Compound; Space group; Functional; Remark; Bulk modulus divided by modulus of rigidity; Longitudinal sound velocity [km/s]; Sound velocity v_T (shear mode) [km/s]; Debye sound velocity v_D [km/s]; T_Debye [K]; κ_L,min [W/m·K]
PrKO2; R-3m, rhombohedral; DFT-r2SCAN; -; 1.72; 5.24; 3.00; 3.33; 378; 0.91
MnAg2GeS4; I-4, tetragonal; DFT-r2SCAN; -; 3.92; 4.31; 1.88; 2.12; 225; 0.57
magnesium dititanate; C2/c, monoclinic; DFT-r2SCAN; -; 1.99; 8.66; 4.75; 5.29; 719; 2.1
PtRhTa2; P4/mmm, tetragonal; DFT-r2SCAN; metallic, and in good metals electrons carry most of the heat; 2.36; 4.88; 2.54; 2.84; 337; 0.88
AuNi9Fe2; P4/mmm, tetragonal; DFT-r2SCAN; metallic, and in good metals electrons carry most of the heat; 2.21; 5.68; 3.02; 3.37; 447; 1.3
Co3NiAgO8; C2/m, monoclinic; r²SCAN+U; -; 2.38; 5.34; 2.77; 3.10; 410; 1.2
Al5Co6Fe; Cmmm, orthorhombic; DFT-r2SCAN; metallic, and in good metals electrons carry most of the heat; 1.49; 7.19; 4.28; 4.74; 627; 1.7
Co4NiIr3; C2/m; DFT-r2SCAN; metallic, and in good metals electrons carry most of the heat; 2.35; 5.05; 2.63; 2.94; 378; 1.1
brownmillerite C4AF; -; r²SCAN+U; -; 1.92; 8.02; 4.45; 4.95; 644; 1.8
Rh7Te; Fm-3m, cubic; DFT-r2SCAN; metallic, and in good metals electrons carry most of the heat; 2.09; 5.78; 3.12; 3.49; 426; 1.1
RbAu(IO3)4; C2; DFT-r2SCAN; -; 1.45; 2.72; 1.63; 1.81; 210; 0.51
SrGeB2O6; R-3, rhombohedral; DFT-r2SCAN; -; 2.10; 7.12; 3.84; 4.28; 577; 1.7